Calculated properties

r2SCAN+rVV10 predicts that a sheet of SnGeSeTe [Pm] (2 layers) has a cleaving energy of 0.5 J/m².